Simulation summary

r2SCAN+rVV10 gives the (20-1) surface of Sc2SnSb2S8 (C2/m) a surface energy of 0.33 J/m2.
r2SCAN predicts that Ag5K3F16 (P422) has a net magnetic moment of 0.00 μB/atom.
r2SCAN gives V2Sc5BeLiN8 (P3m1) a density of 4.45 g/cm³, an energy above competing phases of 100 meV/atom, a cohesive energy of 5.98 eV/atom and a states at Fermi level of 0.18 per eV per atom.
DD-RSH-CAM with spin-orbit coupling predicts that SnK3OF5 (P2_1) has a calculated band gap of 8.35 eV.
r2SCAN gives the (0001) surface of Nb4Tc2O17 (P321) an ionization energy of 7.68 eV.
r2SCAN predicts that Cu2TaAl (Cm) (no spin) has a density of 10.18 g/cm³, a cohesive energy of 5.05 eV/atom and a states at Fermi level of 0.408 per eV per atom.
r2SCAN predicts that Mn2Ti4Ge5 (Ibam) has a formation energy of -0.54 eV/atom.
r2SCAN predicts that ZnP4 (P21/c) has a volume of 18.4 Å³/atom.
PBEsol+DMFT at 600 K with a fixed double counting predicts that CuCr2S4 (Fd-3m) (double counting: fixed, kelvin: 600) has a magnetic ions' share of the states at the poorer edge of the gap by DMFT, taken as 0 if there is no gap or a wide band sets it of 0.00 %.
r2SCAN+DMFT at 600 K with a fixed double counting gives Co2NiPt (P4/mmm) (double counting: fixed, bands: r2scan, kelvin: 600) a magnetic ions' share of the states at the poorer edge of the gap by DMFT, taken as 0 if there is no gap or a wide band sets it of 0.00 %.
r2SCAN+rVV10 gives CuF3 (R-3) a density of 4.23 g/cm³ and a cohesive energy of 3.34 eV/atom.
r2SCAN+rVV10 gives Ta2WO7 (Immm) a density of 8.63 g/cm³, an energy above competing phases of 220 meV/atom, a cohesive energy of 7.12 eV/atom and a states at Fermi level of 0.24 per eV per atom.
r2SCAN gives ScY3Si3 (R3c) a calculated band gap of 0.00 eV.
HSE06 predicts that RuBiO4 (C2) has a calculated band gap of 1.90 eV.
r2SCAN+U gives Cu2MoO5 (I41/a) a bulk modulus of 103 GPa.
r2SCAN+DMFT at 600 K with a fixed double counting, paramagnetic predicts that FeCo3Ni3B3 (P63mc) (double counting: fixed, bands: r2scan, kelvin: 600) has a paramagnet's gap by DMFT of 0.0 eV, a paramagnet's largest lasting local moment along one axis by DMFT of 0.96 μB and a largest instantaneous local moment along one axis by DMFT of 1.93 μB.
r2SCAN+U gives NiBiO3 (R3) a density of 8.52 g/cm³ and an energy above competing phases of 37 meV/atom.
r2SCAN+DMFT at 600 K, paramagnetic gives RuTi3O8 (Immm) a largest instantaneous local moment along one axis by DMFT of 2.03 μB and a paramagnet's largest lasting local moment along one axis by DMFT of 1.67 μB.
r2SCAN+rVV10 gives SiTe (Cmc21) a volume of 28.7 Å³/atom.
r2SCAN gives V4LaBaAs4 (P4/mmm) a formation energy of -0.93 eV/atom.
r2SCAN+DMFT on the frontier bands at 600 K, paramagnetic gives Ti4Rb3F16 (P-4m2) (bands: r2scan, kelvin: 600) a paramagnet's gap by DMFT on the frontier bands of 0.0 eV and a paramagnet's lasting local moment along one axis by DMFT on the frontier bands of 0.7 μB.
r2SCAN+rVV10 predicts that Si2As2O7 (P-3) has a volume of 15.9 Å³/atom.
r2SCAN+U+rVV10 predicts that CoSbF6 (R-3) has a volume of 13.4 Å³/atom.
r2SCAN predicts that GdFe3Be2 (P6/mmm) has a largest atomic moment of 7.39 μB, a magnetisation of 0.18 T, a size of the spin polarisation at Fermi level of 43 % and a lead of parallel spins over the best other order of -126 meV per magnetic atom.
r2SCAN+rVV10 predicts that Al2Ga4Te3S3 (Cmc2_1) has a calculated band gap of 1.32 eV.
r2SCAN+U predicts that HfNi3O5 (P2_1/c) has a calculated band gap of 3.50 eV.
r2SCAN gives ZnCoMn2 (P4/mmm) a largest atomic moment of 3.64 μB, a magnetisation of 0.00 T, a size of the spin polarisation at Fermi level of 0.00 % and a lead of parallel spins over the best other order of -16 meV per magnetic atom.
r2SCAN gives YAl2ThO5N (Pmc21) a calculated band gap of 3.87 eV.
r2SCAN+rVV10 gives GaNi6As5 (Pmmn) a formation energy of -0.33 eV/atom.
r2SCAN gives IrMgNaH6 (P4/nmm) a density of 4.99 g/cm³, an energy above competing phases of -53 meV/atom and a cohesive energy of 3.14 eV/atom.
r2SCAN predicts that Ba2SiSb6 (C2/c) has a volume of 34.8 Å³/atom.
r2SCAN predicts that InLa3O6 (Ia-3) has a volume of 17.0 Å³/atom.